Calculated properties

- InGaNAs (space group Cm), neutral O interstitial, 32-atom cell, from the pure elements: r²SCAN E_form -1.64 eV
- Lu-Au compound LuAu3 (space group Pmmn, no. 59), (100) surface, 4.9 Å slab: GGA-PBEsol N(E) within ~0.2 eV of E_F 0.307 states/eV per atom
- TaPt2SSe5 (space group P3m1, no. 156), neutral vacancy on the selenium sublattice (site 5 of 5), cell size N_atoms = 36: r2SCAN+D3(BJ) N(E) within ~0.4 eV of E_F 0.305 states/eV per atom
- Sc5Pd2As (scandium palladium arsenide) (space group Fmmm, no. 69), neutral vacancy on the arsenic sublattice, cell size N_atoms = 32: HSE N(E) within ~0.4 eV of E_F 0.561 states/eV per atom
- Ni-Au-Cu compound NiAu4Cu5 (space group P4/mmm, no. 123), (110) surface, 8.2 Å slab: r2SCAN+rVV10 (remark: doubtful) N(E) within ~0.2 eV of E_F 0.387 states/eV per atom
- Zr-Pt-Zn compound ZrPt6Zn5 (space group Cmmm, no. 65), (010) surface, 6.0 Å slab: vdW-DF2 workfunction 5.03 eV
- Ti-Nb-Al compound Ti2NbAl3 (space group P-3m1, no. 164), (11-20) surface, 4.5 Å slab: GGA-PBEsol N(E) within ~0.2 eV of E_F 1.108 states/eV per atom
- Ca-Zn compound Ca3Zn4 (space group Immm, no. 71): GGA-PBEsol N(E) within ~0.2 eV of E_F 0.746 states/eV per atom
- P2S3 (diphosphorus trisulfide) (space group Pmn21, no. 31), two-dimensional (2D) nanosheet, 4L: r2SCAN+D3(BJ) ionization energy 6.24 eV
- CaYPd5Si2 (space group P4/mmm), Sc substituting for Y, 1 in 4: HSE (remark: doubtful: it includes the strain energy of another functional's geometry) substitution energy 0.70 eV
- BaAuZnIn (space group R3m), (11-20) surface, 11.4 Å film: GGA-PBEsol (remark: doubtful) N(E) within ~0.2 eV of E_F 0.588 states/eV per atom
- MgPt4Ni4 (space group I4/mmm): HSE magnetic moment per atom 0.55 Bohr magnetons per atom
- ilmenite-type magnesium metasilicate, lead replacing silicon, substitution level 1/8: r2SCAN0 calculated largest E_g near the Fermi energy 6.513 eV, calculated energy gap between occupied and unoccupied states 6.513 eV; vs observed: undoped MgSiO3 (enstatite, Pbca): band gap = 8.8 eV (300 K, normal-incidence specular reflectance)
- Mg5Zn3O8 (magnesium zinc oxide) (space group P2/m, no. 10), neutral vacancy on the magnesium sublattice (site 2 of 3), cell size N_atoms = 32: WC (remark: doubtful: the moment doesn't fit the electron count, so bands are partly filled on this k-mesh) net magnetic moment of the simulation cell (spin only) 1.893 μ_B, largest atomic spin magnetic moment 0.209 μ_B
- Ga8PAs7 (space group Cmm2, no. 35), neutral vacancy on the gallium sublattice (site 3 of 4), 32-atom host supercell, chemical potentials taken from the elemental phases: GGA-PBEsol E_form 3.48 eV
- Zn6S5Se (space group P31m), (10-10) surface, 11.4 Å film: HSE calculated VBM–CBM gap 3.51 eV
- La2Pt4AlGe3 (lanthanum platinum aluminum germanide) (space group P-4m2, no. 115), yttrium replacing lanthanum, substitution level 1/8: r²SCAN N(E) within ~0.4 eV of E_F 0.507 states/eV per atom
- Zr-Rh-Bi compound Zr6RhBi2 (space group P-62m, no. 189), germanium replacing bismuth, substitution level 1/6: r2SCAN+rVV10 substitution energy -0.66 eV
- Co2In3 (space group P-3m1), neutral In interstitial, 30-atom cell: PBEsol+DMFT long-time d-shell moment in the paramagnet (maximum over sites) 0.389 μ_B, largest equal-time local magnetic moment of any d shell 1.433 μ_B
- ZrHf2S6 (zirconium hafnium sulfide) (space group P-31m, no. 162): r2SCAN+D3(BJ) C33 38.14 GPa, C44 10.23 GPa, Poisson's ratio (Voigt–Reuss–Hill average) 0.219
- Ti3Fe2Ga (space group P4/mmm), (110) surface, 8.2 Å film: GGA-PBEsol surface energy 2.16 J m-2
- Hf-Ir-Pd compound Hf2IrPd, thin (001)-oriented layer, about 9 Å thick, orientation given in the ordered crystal's axes, with nickel in place of the outermost iridium: HISS N(E) within ~0.2 eV of E_F 0.605 states/eV per atom
- IrSi (iridium monosilicide) (space group P21/c, no. 14), (010) surface, 11.4 Å slab: r²SCAN calculated VBM–CBM gap 0.00 eV
- Sc4C3 (scandium carbide) (space group I-43d, no. 220), lanthanum replacing scandium, substitution level 1/16: r²SCAN calculated largest E_g near the Fermi energy 0.643 eV, calculated energy gap between occupied and unoccupied states 0.643 eV
- Ba-Y-In compound BaYIn2 (space group P4/mmm, no. 123), neutral vacancy on the barium sublattice, 32-atom host supercell, chemical potentials taken from the elemental phases: OFR2 (remark: doubtful: it includes the strain energy of another functional's geometry) E_form 1.88 eV
- Pb4CdTe5 (lead cadmium telluride) (space group C2/m, no. 12), (100) surface, 11.6 Å slab: HSE ionization energy 4.76 eV
- Pt (space group Fm-3m), (311) surface, 9.5 Å film: HSE calculated VBM–CBM gap 0.00 eV; vs observed: bulk Pt (Fm-3m): band gap = 0 eV (a metal, no gap)
- NbVF6 (niobium vanadium fluoride) (space group Fm-3m, no. 225), neutral vacancy on the niobium sublattice, 32-atom host supercell, chemical potentials taken from the elemental phases: r²SCAN (remark: not the ground state; doubtful: the run may have ended in a false, metastable or unconverged electronic or spin state) E_form 4.57 eV
- W-Mn-Ni compound WMnNi2 (space group I4/mmm, no. 139), (100) surface, 7.1 Å slab: GGA-PBEsol mean nearest-neighbour distance 2.448 angstrom, film thickness measured between the outermost atomic centers 5.739 angstrom, smallest interatomic separation 2.372 angstrom
- CdZn7SeTe7 (space group P1, no. 1), neutral antisite tellurium on the zinc sublattice (site 6 of 7), cell size N_atoms = 32: HSE calculated largest E_g near the Fermi energy 1.234 eV, calculated energy gap between occupied and unoccupied states 1.234 eV
- Ti-V-Pd compound Ti4VPd3 (space group P4/mmm, no. 123): GGA-PBEsol N(E) within ~0.4 eV of E_F 1.130 states/eV per atom
- YAgS2 (yttrium silver sulfide) (space group P-421m, no. 113), (001) surface, 8.2 Å slab: optB86b-vdW electron affinity 3.69 eV